DFT results

[DFT-r2SCAN] orthorhombic HfWSi (space group #62): reflectance (450 nm) = 50 %, reflectance (550 nm) = 50 %, reflectance (633 nm) = 51 %, reflectance (650 nm) = 51 %